We ran DFT (r2SCAN) on chalcopyrite zinc tin antimonide and found that its heat of formation is -0.11 eV per atom.

When a sheet of WMo2ReS8 (space group Pm) (1 layer) is calculated with DFT (LDA) (remark: doubtful: it includes the strain energy of another functional's geometry), the heat of formation is -0.86 eV per atom.

When a neutral As vacancy (V(As)) (site 6 of 8) in monoclinic ordered Ga0.5Al0.5As (space group Cm) (32-atom simulation cell, with respect to the elemental phases) is calculated with DFT-PBE (remark: doubtful: it includes the strain energy of another functional's geometry), the defect formation enthalpy ΔHf is 3.12 eV.

We ran DFT (LDA) on the (11-20) surface of NaFeO2 (space group R-3m) (5.7 Å film) and found that its average nearest-neighbor distance is 1.952 Å, its separation of the film's two opposite outermost atomic planes is 4.801 Å and its minimum distance between any two atoms is 1.814 Å.